Simulation summary

According to LAK on r2SCAN geometries, an O atom (bonded to 1 In and 3 Zn; 3.18 Å from the defect) at an O vacancy holding two H (charge +2; as one H on metal and a hydroxyl; the missing O was bonded to 2 In and 2 Zn; nearest metals Zn at 1.9 Å, Zn at 2.0 Å, In at 2.3 Å, In at 2.7 Å and Ga at 3.5 Å) in low-density amorphous structure of InGaZnO4 at 5.24 grams per cubic centimetre (remark: such values missed their lab check; a learned potential made the glass) has a ¹⁷O quadrupolar coupling constant C_Q of 2.43 MHz.

At the r2SCAN + Boltzmann transport with a constant mean free path level, orthorhombic ScPtZn (space group Cmcm) (structure optimized with r2SCAN, axes chosen so that b > c > a) (remark: this method missed its lab check; a component's sign depends on the scattering that is assumed; the bands' parts of the mean Hall coefficient nearly cancel, so unequal scattering could change even its sign) shows a normal Hall coefficient at 295 K (low field along a, negative for n-type conduction) of -0.138 ×10⁻¹⁰ m³/C, an ordinary low-field Hall coefficient RH for B ∥ b at 295 K (negative for electrons) of 0.905 ×10⁻¹⁰ m³/C, a low-field ordinary Hall coefficient RH at 295 K for B ∥ c of -0.095 ×10⁻¹⁰ m³/C and a 295 K ordinary Hall coeff. (low field, avg. over directions, − for electrons, + for holes) of 0.224 ×10⁻¹⁰ m³/C.

According to r2SCAN+rVV10, the band of the bend of NH bonded to two Si (the 2nd highest in wavenumber of 3 such; one mode per cell) at the reacting site after the step N-H* + SiMe3Cl → N-SiMe2Cl* + CH4 on β-Si3N4(0001) surface terminated with 6.0 NH2 and 6.0 NH per nm² (computational cell 1.5 nm² in area) (remark: such values missed their lab check in r2SCAN+rVV10; the product may have lower forms) has a vibrational frequency in the harmonic approximation of 1217 cm^-1 and a harmonic band position after H → D exchange of 1009 cm^-1.

At the DFT-HSE06 level, H_i–F_i in alpha-quartz SiO2 (space group P3221) (charge +1, spin 1/2, about C1 symmetry, nucleus: O with 2 Si at 1.60 to 1.63 Å, 2.45 Å from the atom with the most spin) (remark: HSE06, which gave the structure, may spread the hole too far) shows a p contribution to the site's PAW-sphere spin magnetisation of 0.058 electrons.

At the optB88-vdW//rev-vdW-DF2 level, NO adsorbed on Ir(111) precovered with 1.9 (MeCp) per nm² (1.61 nm² cell) (remark: the same calculation in rev-vdW-DF2 missed its lab check on clean surfaces; the clean surface's cell may differ in width) shows a weakening of adsorption relative to the clean surface (positive if weaker) of -0.10 eV.

At the r2SCAN-D4//PBE0-D3(BJ) level, the gas-phase reaction PH2(tBu) + H2O → PH(tBu)(OH) + H2 (remark: not checked against measurements) shows a ΔrH(298 K) of 4.7 kJ/mol.

At the harmonic transition-state theory on r2SCAN+rVV10//rev-vdW-DF2 level, the SiI3CH2CHCH2* → CH2CHCH2* + SiI3* reaction on silicon-terminated PtSi(011) (axes b < a < c) (remark: the same calculation in rev-vdW-DF2 missed its lab check on barriers; a much lower path may exist; only an estimate, as no saddle converged) shows a log10(k1/s⁻¹), forward step, T = 200 °C of -2.8, a log10(k1/s⁻¹), forward step, T = 300 °C of 0.2, a log10(k1/s⁻¹), forward step, T = 400 °C of 2.3 and a log10 γ at 300 °C, γ = reaction probability per gas-surface collision of -0.1.

According to B2GP-PLYP-D3(BJ)//ωB97X-D3(BJ), gaseous LuCl (name: lutetium monochloride) (remark: not checked against measurements; includes a large, rough spin-orbit shift) has an EA_v of 0.20 eV.

At the DFT-HSE06 level, the point defect Li_In in bixbyite In2O3 (space group Ia-3) (charge -1, spin 1/2, on the In site with 6 O at a mean 2.19 Å, about C1 symmetry, nucleus: O with 4 In at 2.16 to 2.28 Å, 2.64 Å from the atom with the most spin) (remark: this charge is never the stable one) shows a p contribution to the site's PAW-sphere spin magnetisation of 0.073 electrons.

At the PBEsol (partly with r2SCAN force constants) + T-matrix and Boltzmann transport level, C on Si's site in diamond cubic Si (space group Fd-3m) (neutral) (remark: the same calculation in r2SCAN missed its lab check) shows a threshold defect concentration (10% decrease in lattice thermal conductivity κ_lat, 300 K) of 2.6e+19 cm^-3 and a threshold defect concentration (50% decrease in lattice thermal conductivity κ_lat, 300 K) of 6.1e+20 cm^-3.

At the HSE06 on r2SCAN geometries level, a Ga atom (neighbours O at 1.85, 1.88 and 1.91 Å; nearest metal Ga at 3.00 Å; 2.28 Å from the defect) with the most spin in its sphere at an O vacancy holding one H (charge 0; as H on metal; the missing O was bonded to 1 In, 1 Ga and 1 Zn; nearest metals In at 1.9 Å, Zn at 2.1 Å, Ga at 2.3 Å, In at 3.3 Å and In at 3.4 Å) in amorphous oxide with a metal composition of In:Ga:Zn = 2:3:1 (remark: not checked against measurements; a learned potential made the glass; it may ionize in a larger cell; this method's Ga and In couplings were 30 to 70% too small in two measured radicals; the isotropic part lacks core polarization; this form is never the stable one in HSE06) shows a ⁶⁹Ga isotropic HFC constant of 3450 MHz, a principal ⁶⁹Ga hyperfine coupling constant of smallest magnitude of 3367 MHz, a principal ⁶⁹Ga hyperfine coupling constant of intermediate magnitude of 3369 MHz and a largest-magnitude ⁶⁹Ga A-tensor principal component of 3615 MHz.

According to ωB97M-V//ωB97X-D3(BJ), the gas-phase dissociation TiCl(OMe)⁺ → Ti(OMe) + Cl⁺ (remark: not checked against measurements; a ground state's spin is unsure) has a dissociation energy D_0 of 11.11 eV.